At the rev-vdW-DF2 level, HCOOH* → CHOH* + O* on Cp-precovered Mo(110) (2.3 Cp/nm²) (1.75 nm² surface supercell) (remark: the barrier may be too high, as the path starts above the reactants' lowest state) shows a ZPE correction to Ea,fwd of -0.03 eV.
According to r2SCAN, a threefold-coordinated Si with a dangling bond and three Si neighbours near the interface of SiO₂ with Si₀.₇₅Ge₀.₂₅(001) pseudomorphically strained to Si (0.8 Å into the Si0.75Ge0.25 from interface 2, total charge 0, reaction: Si-H + NH3 → Si-NH2 + H2) (remark: one path at one site in one model; only H's modes are counted; not checked against measurements) has a forward-barrier shift from zero-point motion with hydrogen of -0.171 eV, a zero-point energy correction to the forward activation energy, with deuterium of -0.121 eV, a zero-point vibrational energy correction to the reverse activation barrier, ordinary hydrogen (¹H) of -0.029 eV, a change in reverse barrier height due to zero-point energy, D case of -0.021 eV, a ZPE correction to the reaction energy (H) of -0.142 eV and a ZPE(final state) − ZPE(initial state), D isotope of -0.100 eV.
At the r2SCAN level, a Si dangling bond back-bonded to two Si atoms and one O atom near the interface of a Si(001)/SiO₂/La-doped HfO₂ stack (0.5 Å into the Si from interface 1, the upper (001) face of Si against SiO2, total charge +1, reaction: Si-H → bare Si + H in a nearby bond) (remark: one path at one site in one model; only H's modes are counted; the same calculation in HSE06 missed its lab check) shows a forward-barrier shift from zero-point motion with hydrogen of -0.063 eV, a zero-point energy correction to the forward activation energy, with deuterium of -0.045 eV, a zero-point vibrational energy correction to the reverse activation barrier, ordinary hydrogen (¹H) of -0.063 eV, a change in reverse barrier height due to zero-point energy, D case of -0.045 eV, a ZPE correction to the reaction energy (H) of 0.000 eV and a ZPE(final state) − ZPE(initial state), D isotope of 0.000 eV.
At the r2SCAN level, a Si dangling bond (backed by three C) near the interface of nitrided SiO2 on the polar faces of 4H-SiC (0.7 Å into the 4H-SiC from interface 1, the Si face, (0001), of 4H-SiC against nitrided SiO2, total charge 0, reaction: Si-H + NH3 → Si-NH2 + H2) (remark: one path at one site in one model; an end point may not be fully relaxed; only H's modes are counted; not checked against measurements) shows a forward-barrier shift from zero-point motion with hydrogen of -0.163 eV, a zero-point energy correction to the forward activation energy, with deuterium of -0.115 eV, a zero-point vibrational energy correction to the reverse activation barrier, ordinary hydrogen (¹H) of -0.068 eV, a change in reverse barrier height due to zero-point energy, D case of -0.048 eV, a ZPE correction to the reaction energy (H) of -0.095 eV and a ZPE(final state) − ZPE(initial state), D isotope of -0.067 eV.
At the r2SCAN level, an intact Si–O bond close to the SiO₂/polar-face GaN interface (1.4 Å into the amorphous SiO2 from interface 2, the N face, (000-1), of GaN against SiO2, total charge 0, reaction: Si-O + H2 → Si-H + H-O) (remark: one path at one site in one model; the bonds that change differ from those named; may include a change elsewhere in the stack; only H's modes are counted; not checked against measurements) shows a forward-barrier shift from zero-point motion with hydrogen of 0.105 eV, a zero-point energy correction to the forward activation energy, with deuterium of 0.075 eV, a zero-point vibrational energy correction to the reverse activation barrier, ordinary hydrogen (¹H) of -0.120 eV, a change in reverse barrier height due to zero-point energy, D case of -0.085 eV, a ZPE correction to the reaction energy (H) of 0.226 eV and a ZPE(final state) − ZPE(initial state), D isotope of 0.160 eV.
According to r2SCAN, an As dangling bond (backed by two Ga and one As) near the interface of Al2O3 on As-terminated GaAs(001) (1.2 Å into the GaAs from interface 1, the upper As-terminated (001) face of GaAs against Al2O3, total charge 0, reaction: As-H → bare As + H in a nearby bond) (remark: one path at one site in one model; the products have a lower arrangement; only H's modes are counted; not checked against measurements) has a forward-barrier shift from zero-point motion with hydrogen of -0.061 eV, a zero-point energy correction to the forward activation energy, with deuterium of -0.043 eV, a zero-point vibrational energy correction to the reverse activation barrier, ordinary hydrogen (¹H) of -0.046 eV, a change in reverse barrier height due to zero-point energy, D case of -0.033 eV, a ZPE correction to the reaction energy (H) of -0.015 eV and a ZPE(final state) − ZPE(initial state), D isotope of -0.011 eV.
According to r2SCAN, a Ge dangling bond backed by two Si and one Ge near the interface of SiO₂ on relaxed Si₀.₅Ge₀.₅(001) (0.5 Å into the Si0.5Ge0.5 from interface 2, total charge 0, reaction: Ge-H + HCl → Ge-Cl + H2) (remark: one path at one site in one model; the start differs between HSE06 and r2SCAN; only H's modes are counted; not checked against measurements) has a forward-barrier shift from zero-point motion with hydrogen of -0.057 eV, a zero-point energy correction to the forward activation energy, with deuterium of -0.040 eV, a zero-point vibrational energy correction to the reverse activation barrier, ordinary hydrogen (¹H) of -0.047 eV, a change in reverse barrier height due to zero-point energy, D case of -0.033 eV, a ZPE correction to the reaction energy (H) of -0.010 eV and a ZPE(final state) − ZPE(initial state), D isotope of -0.007 eV.
At the r2SCAN level, an O monovacancy near the interface of ZnO(112̄0) capped with amorphous Al₂O₃ (1.7 Å into the amorphous Al2O3 from interface 1, total charge 0, reaction: the O vacancy + H2 → 2 H on its cations) (remark: one path at one site in one model; the products have a lower arrangement; only H's modes are counted, with one too many at the saddle; not checked against measurements) shows a forward-barrier shift from zero-point motion with hydrogen of -0.159 eV, a zero-point energy correction to the forward activation energy, with deuterium of -0.112 eV, a zero-point vibrational energy correction to the reverse activation barrier, ordinary hydrogen (¹H) of -0.133 eV, a change in reverse barrier height due to zero-point energy, D case of -0.094 eV, a ZPE correction to the reaction energy (H) of -0.026 eV and a ZPE(final state) − ZPE(initial state), D isotope of -0.018 eV.